Computed values

Within r2SCAN-D4//ωB97X-D3(BJ), gaseous Co(NH2) (name: amidocobalt) (remark: not checked against measurements) is found to have a vertical IP of 7.41 eV, a first adiabatic ionization energy of 7.27 eV, an EA_vert of 0.93 eV, an adiabatic electron affinity (AEA) of 0.98 eV and a VDE of the anion of 1.00 eV.
gaseous BH2Ph (name: phenylborane) was studied in CCSD(T)//ωB97X-D3(BJ) (remark: not checked against measurements), where its vertical IP equals 9.55 eV, its first adiabatic ionization energy equals 9.30 eV, its EA_vert equals 0.30 eV, its adiabatic electron affinity (AEA) equals 0.46 eV and its VDE of the anion equals 0.46 eV.